DFT results

We ran r²SCAN+rVV10 on the reaction [C5H7O2]* + Zr(NMe2)4 → NMe2* + [C5H7O2]Zr(NMe2)3* (Zr(NMe2)4 = tetrakis(dimethylamido)zirconium) at a full inhibitor layer of acetylacetone (enol) (bound by Hacac → C5H7O2* + ½ H2; 2.7 per nm²) on clean copper (111) surface (in-plane cell area 1.48 nm²) (remark: not checked against measurements; a product has no bond to the surface, and might desorb) and found that its reaction energy with the products still adsorbed, referenced to the separated reactants is -1.70 eV.

When the reaction Mo((CH3)3CN)2(N(CH3)2)2(g) + 14 N2H4(g) → Mo(s) + HN(CH3)2(g) + CH3NCH2(g) + 8 HCN(g) + 22 NH3(g) is calculated with r²SCAN+rVV10//rev-vdW-DF2 (remark: this method missed its lab check, putting depositions too far uphill), the ZPE-uncorrected reaction energy (electronic energies only) is -6.40 eV, the ΔG at 200 °C with each gas at 1 bar is -20.40 eV, the ΔG at 300 °C with each gas at 1 bar is -22.99 eV and the ΔG at 400 °C with each gas at 1 bar is -25.57 eV.